Simulation summary

Formula; Theory; Remark; Reaction enthalpy at 298 K [eV]
the reaction RuO4(g) + 8 HCOOH(g) → Ru(s) + 8 CO2(g) + 4 H2(g) + 4 H2O(g); ωB97M-V with measured sublimation enthalpies; this method missed its lab check; -10.34